According to harmonic transition-state theory on optB88-vdW//rev-vdW-DF2, the reaction Ni(cyclo[CCHCHCHCH])(Cp)* → Ni(Cp)* + cyclo[CCHCHCHCH]* on Si-terminated NiSi2(111) (remark: the same calculation in rev-vdW-DF2 missed its lab check on barriers) has a log10 kf(200 °C) in s⁻¹ of 9.5, a log10 kf(300 °C) in s⁻¹ of 10.0, a log10 kf(400 °C) in s⁻¹ of 10.3 and a log₁₀(k_−1/s⁻¹), reverse step, per site with θ = 1 for each reacting adsorbate, T = 300 °C of 5.4. At the harmonic transition-state theory on RPBE//rev-vdW-DF2 level, the decomposition of surface-bound CH2CHCHCH2 to surface-bound CH2CHCCH2 and hydrogen adatom on Ru(10-15) shows a log10 kf(200 °C) in s⁻¹ of 1.4, a log10 kf(300 °C) in s⁻¹ of 3.4, a log10 kf(400 °C) in s⁻¹ of 4.8, a log₁₀(k_−1/s⁻¹), reverse step, per site with θ = 1 for each reacting adsorbate, T = 300 °C of 7.0 and a common logarithm of the reaction probability per molecule striking the surface from the gas at 300 °C of 0.0. According to harmonic transition-state theory on rev-vdW-DF2, the decomposition of surface-bound MoH2 to surface-bound MoH and hydrogen adatom on Mo(110) (remark: this method missed its lab check on barriers) has a log10 kf(200 °C) in s⁻¹ of 11.0, a log10 kf(300 °C) in s⁻¹ of 11.4, a log10 kf(400 °C) in s⁻¹ of 11.7 and a log₁₀(k_−1/s⁻¹), reverse step, per site with θ = 1 for each reacting adsorbate, T = 300 °C of 11.4. According to harmonic transition-state theory on optB88-vdW//rev-vdW-DF2, the reaction CH3CH2CH2CH3* → CH3CH2CH2CH2* + H* on Rh(211) (remark: the same calculation in rev-vdW-DF2 missed its lab check on barriers) has a log10 kf(200 °C) in s⁻¹ of 6.7, a log10 kf(300 °C) in s⁻¹ of 7.6, a log10 kf(400 °C) in s⁻¹ of 8.3, a log₁₀(k_−1/s⁻¹), reverse step, per site with θ = 1 for each reacting adsorbate, T = 300 °C of 6.5 and a common logarithm of the reaction probability per molecule striking the surface from the gas at 300 °C of -1.2. According to harmonic transition-state theory on r2SCAN+rVV10//rev-vdW-DF2, the reaction CHOH* → COH* + H* on Al-terminated Al3Ti(110) (remark: the same calculation in rev-vdW-DF2 missed its lab check on barriers) has a log10 kf(200 °C) in s⁻¹ of 8.2, a log10 kf(300 °C) in s⁻¹ of 9.1, a log10 kf(400 °C) in s⁻¹ of 9.7 and a log₁₀(k_−1/s⁻¹), reverse step, per site with θ = 1 for each reacting adsorbate, T = 300 °C of 10.3. According to harmonic transition-state theory on r2SCAN+rVV10//rev-vdW-DF2, dissociation of adsorbed CHCCHC into CHCCC* and H* on Al-terminated θ-CuAl2(001) (remark: the same calculation in rev-vdW-DF2 missed its lab check on barriers; the surface itself rearranges) has a log10 kf(200 °C) in s⁻¹ of 2.7, a log10 kf(300 °C) in s⁻¹ of 4.6 and a log10 kf(400 °C) in s⁻¹ of 6.0. According to harmonic transition-state theory on RPBE//rev-vdW-DF2, the splitting of surface-bound CH2NH2 into surface-bound CHNH2 and one hydrogen adatom on the (001) face of beta-Mo2N terminated by molybdenum and nitrogen (remark: the program warned about an electronic state) has a log10 kf(200 °C) in s⁻¹ of 4.2, a log10 kf(300 °C) in s⁻¹ of 5.6 and a log10 kf(400 °C) in s⁻¹ of 6.7. At the harmonic transition-state theory on RPBE//rev-vdW-DF2 level, Al(N(CH3)2)I* → Al(N(CH3)2)* + I* on the Al/Sc-terminated Al3Sc(111) surface shows a log10 kf(200 °C) in s⁻¹ of 12.6, a log10 kf(300 °C) in s⁻¹ of 12.9, a log10 kf(400 °C) in s⁻¹ of 13.0 and a log₁₀(k_−1/s⁻¹), reverse step, per site with θ = 1 for each reacting adsorbate, T = 300 °C of 10.0. According to harmonic transition-state theory on rev-vdW-DF2, the reaction TiH(NH2)* → Ti(NH2)* + H* on N/Ti-terminated TiN(100) (remark: this method missed its lab check on barriers) has a log10 kf(200 °C) in s⁻¹ of -4.2, a log10 kf(300 °C) in s⁻¹ of -1.1, a log10 kf(400 °C) in s⁻¹ of 1.0 and a log₁₀(k_−1/s⁻¹), reverse step, per site with θ = 1 for each reacting adsorbate, T = 300 °C of 10.6. At the harmonic transition-state theory on RPBE//rev-vdW-DF2 level, the reaction Nb(N(CH3)2)2* + H* → Nb(N(CH3)2)* + HN(CH3)2* on Si-terminated NbSi2(10-12) shows a common logarithm of the rate constant of the forward reaction in s⁻¹ per site, at 200 °C and unit coverages of 4.8, a common logarithm of the rate constant of the forward reaction in s⁻¹ per site, at 300 °C and unit coverages of 6.6, a common logarithm of the rate constant of the forward reaction in s⁻¹ per site, at 400 °C and unit coverages of 7.9 and a log₁₀(k_−1/s⁻¹), reverse step, per site with θ = 1 for each reacting adsorbate, T = 300 °C of 5.3. According to harmonic transition-state theory on optB88-vdW//rev-vdW-DF2, NiHCl(a) → NiCl(a) + H(a) on NiAl(110)-Al/Ni (remark: the same calculation in rev-vdW-DF2 missed its lab check on barriers) has a log10 kf(200 °C) in s⁻¹ of 10.4, a log10 kf(300 °C) in s⁻¹ of 10.9, a log10 kf(400 °C) in s⁻¹ of 11.3 and a log₁₀(k_−1/s⁻¹), reverse step, per site with θ = 1 for each reacting adsorbate, T = 300 °C of 11.6. At the harmonic transition-state theory on rev-vdW-DF2 level, the reaction SiI3CH2CHCH2* → SiI2CH2CHCH2* + I* on Si-terminated PtSi(011) (axes b < a < c) (remark: this method missed its lab check on barriers; the barrier may be too low, as DFT didn't follow the whole path) shows a log10 kf(200 °C) in s⁻¹ of 9.2, a log10 kf(300 °C) in s⁻¹ of 9.8, a log10 kf(400 °C) in s⁻¹ of 10.2, a log₁₀(k_−1/s⁻¹), reverse step, per site with θ = 1 for each reacting adsorbate, T = 300 °C of -2.9 and a common logarithm of the reaction probability per molecule striking the surface from the gas at 300 °C of 0.0. According to harmonic transition-state theory on r2SCAN+rVV10//rev-vdW-DF2, the decomposition of surface-bound CHCHCHCCH to surface-bound CHCCH and C2H2 on silicon-terminated TaSi2(10-12) (remark: the same calculation in rev-vdW-DF2 missed its lab check on barriers) has a log10 kf(200 °C) in s⁻¹ of 2.6, a log10 kf(300 °C) in s⁻¹ of 4.3 and a log10 kf(400 °C) in s⁻¹ of 5.5. According to harmonic transition-state theory on r2SCAN+rVV10//rev-vdW-DF2, *CHC → *C2 + *H on RuAl(100) (Al-terminated) (remark: the same calculation in rev-vdW-DF2 missed its lab check on barriers) has a log10 kf(200 °C) in s⁻¹ of 6.6, a log10 kf(300 °C) in s⁻¹ of 7.7, a log10 kf(400 °C) in s⁻¹ of 8.5 and a log₁₀(k_−1/s⁻¹), reverse step, per site with θ = 1 for each reacting adsorbate, T = 300 °C of 8.9. According to harmonic transition-state theory on rev-vdW-DF2, the elementary step Si(CH3)(OC(CH3)(CHC(CH3)(O)))* → SiOC(CH3)(CHC(CH3)(O))* + CH3* over Ir(111) (remark: this method missed its lab check on barriers) has a log10 kf(200 °C) in s⁻¹ of 1.0, a log10 kf(300 °C) in s⁻¹ of 3.0, a log10 kf(400 °C) in s⁻¹ of 4.5 and a log₁₀(k_−1/s⁻¹), reverse step, per site with θ = 1 for each reacting adsorbate, T = 300 °C of 8.5. At the harmonic transition-state theory on optB88-vdW//rev-vdW-DF2 level, the reaction WBr5* → WBr4* + Br* on Si-terminated tetragonal WSi2(112) (remark: the same calculation in rev-vdW-DF2 missed its lab check on barriers; the barrier may be too low, as DFT didn't follow the whole path) shows a log10 kf(200 °C) in s⁻¹ of 11.7, a log10 kf(300 °C) in s⁻¹ of 11.9, a log10 kf(400 °C) in s⁻¹ of 12.0 and a common logarithm of the reaction probability per molecule striking the surface from the gas at 300 °C of 0.0. At the harmonic transition-state theory on r2SCAN+rVV10//rev-vdW-DF2 level, the reaction Si3H8* + Cl* → SiH3SiH2SiH2* + HCl* on Si-terminated CoSi2(111) (remark: the same calculation in rev-vdW-DF2 missed its lab check on barriers; an adsorbed state has a lower form, perhaps behind a barrier; a lower path, on which other bonds change too, may exist; a lower minimum lies just before the saddle; DFT didn't follow the whole path) shows a common logarithm of the rate constant of the forward reaction in s⁻¹ per site, at 200 °C and unit coverages of 4.3, a common logarithm of the rate constant of the forward reaction in s⁻¹ per site, at 300 °C and unit coverages of 5.7 and a common logarithm of the rate constant of the forward reaction in s⁻¹ per site, at 400 °C and unit coverages of 6.7. According to harmonic transition-state theory on r2SCAN+rVV10//rev-vdW-DF2, the reaction CuO(Cp)* → Cu(Cp)* + O* on Cu(111) (remark: the same calculation in rev-vdW-DF2 missed its lab check on barriers; the saddle has no imaginary mode on a rigid slab) has a log10 kf(200 °C) in s⁻¹ of 8.5, a log10 kf(300 °C) in s⁻¹ of 9.1, a log10 kf(400 °C) in s⁻¹ of 9.6 and a log₁₀(k_−1/s⁻¹), reverse step, per site with θ = 1 for each reacting adsorbate, T = 300 °C of 10.1. According to harmonic transition-state theory on RPBE//rev-vdW-DF2, *AlH3F → *AlH2F + *H on Al3Ta(110) (Al-terminated) (remark: only an estimate, as no saddle converged) has a log10 kf(200 °C) in s⁻¹ of 13.0, a log10 kf(300 °C) in s⁻¹ of 13.1, a log10 kf(400 °C) in s⁻¹ of 13.1 and a log₁₀(k_−1/s⁻¹), reverse step, per site with θ = 1 for each reacting adsorbate, T = 300 °C of 12.9. At the harmonic transition-state theory on r2SCAN+rVV10//rev-vdW-DF2 level, the reaction Al(N(CH3)2)(EtCp)* → Al(N(CH3)2)* + (EtCp)* on Al/Co-terminated CoAl(110) (remark: the same calculation in rev-vdW-DF2 missed its lab check on barriers; the program warned about an electronic state; the slab's lower magnetic state isn't used) shows a log10 kf(200 °C) in s⁻¹ of 7.6, a log10 kf(300 °C) in s⁻¹ of 8.8, a log10 kf(400 °C) in s⁻¹ of 9.6 and a log₁₀(k_−1/s⁻¹), reverse step, per site with θ = 1 for each reacting adsorbate, T = 300 °C of 7.2. According to harmonic transition-state theory on optB88-vdW//rev-vdW-DF2, the surface reaction cyclo[CH(CH2CH3)CH2CH2CH2CH2](ads) → cyclo[C(CH2CH3)CH2CH2CH2CH2](ads) + H(ads) on Ni(111) (remark: the same calculation in rev-vdW-DF2 missed its lab check on barriers) has a log10 kf(200 °C) in s⁻¹ of 2.1, a log10 kf(300 °C) in s⁻¹ of 3.9, a log10 kf(400 °C) in s⁻¹ of 5.2, a log₁₀(k_−1/s⁻¹), reverse step, per site with θ = 1 for each reacting adsorbate, T = 300 °C of 8.5 and a common logarithm of the reaction probability per molecule striking the surface from the gas at 300 °C of -5.0. At the harmonic transition-state theory on optB88-vdW//rev-vdW-DF2 level, the reaction CH3NCH2* → CH3NCH* + H* on W(110) (remark: the same calculation in rev-vdW-DF2 missed its lab check on barriers) shows a log10 kf(200 °C) in s⁻¹ of 11.0, a log10 kf(300 °C) in s⁻¹ of 11.4, a log10 kf(400 °C) in s⁻¹ of 11.7, a log₁₀(k_−1/s⁻¹), reverse step, per site with θ = 1 for each reacting adsorbate, T = 300 °C of 4.7 and a common logarithm of the reaction probability per molecule striking the surface from the gas at 300 °C of 0.0. According to harmonic transition-state theory on rev-vdW-DF2, SiH3N(CH3)2(a) → SiH2N(CH3)2(a) + H(a) on NiSi(111)-Ni/Si (remark: this method missed its lab check on barriers; the saddle has no imaginary mode on a rigid slab; it probably has a faster way to split; the saddle is mainly another motion than the bond's breaking) has a log10 kf(200 °C) in s⁻¹ of 11.5, a log10 kf(300 °C) in s⁻¹ of 11.6, a log10 kf(400 °C) in s⁻¹ of 11.7, a log₁₀(k_−1/s⁻¹), reverse step, per site with θ = 1 for each reacting adsorbate, T = 300 °C of 1.8 and a common logarithm of the reaction probability per molecule striking the surface from the gas at 300 °C of 0.0. At the harmonic transition-state theory on optB88-vdW//rev-vdW-DF2 level, the reaction NH3* + F* → NH2* + HF* on N-terminated ε-TaN(10-11) (remark: the same calculation in rev-vdW-DF2 missed its lab check on barriers; the saddle has no imaginary mode on a rigid slab; a reactant or product has no intact minimum) shows a common logarithm of the rate constant of the forward reaction in s⁻¹ per site, at 200 °C and unit coverages of -9.2, a common logarithm of the rate constant of the forward reaction in s⁻¹ per site, at 300 °C and unit coverages of -5.4 and a common logarithm of the rate constant of the forward reaction in s⁻¹ per site, at 400 °C and unit coverages of -2.8. According to harmonic transition-state theory on rev-vdW-DF2, dissociation of adsorbed CCCC into 2 adsorbed C2 on the Al/Rh-terminated RhAl(110) surface (remark: this method missed its lab check on barriers) has a log10 kf(200 °C) in s⁻¹ of -0.7, a log10 kf(300 °C) in s⁻¹ of 1.7, a log10 kf(400 °C) in s⁻¹ of 3.3 and a log₁₀(k_−1/s⁻¹), reverse step, per site with θ = 1 for each reacting adsorbate, T = 300 °C of -2.1. At the harmonic transition-state theory on rev-vdW-DF2 level, the reaction Ti(C2H5)CpCl2* + H* → TiCpCl2* + C2H6* on Al-terminated γ-TiAl(110) (remark: this method missed its lab check on barriers; the barrier may be far too high, as the path may not begin at the reactant's lowest pose) shows a common logarithm of the rate constant of the forward reaction in s⁻¹ per site, at 200 °C and unit coverages of -2.0, a common logarithm of the rate constant of the forward reaction in s⁻¹ per site, at 300 °C and unit coverages of 0.7, a common logarithm of the rate constant of the forward reaction in s⁻¹ per site, at 400 °C and unit coverages of 2.6 and a log₁₀(k_−1/s⁻¹), reverse step, per site with θ = 1 for each reacting adsorbate, T = 300 °C of -6.9. At the harmonic transition-state theory on optB88-vdW//rev-vdW-DF2 level, the surface reaction SiHBr2(ads) → SiHBr(ads) + Br(ads) on C49-TiSi2(021) with Si termination (lattice parameters a < c < b) (remark: the same calculation in rev-vdW-DF2 missed its lab check on barriers; the surface itself rearranges; no saddle, as the path falls straight to the products) shows a log10 kf(200 °C) in s⁻¹ of 10.9, a log10 kf(300 °C) in s⁻¹ of 11.1, a log10 kf(400 °C) in s⁻¹ of 11.3 and a log₁₀(k_−1/s⁻¹), reverse step, per site with θ = 1 for each reacting adsorbate, T = 300 °C of 6.3.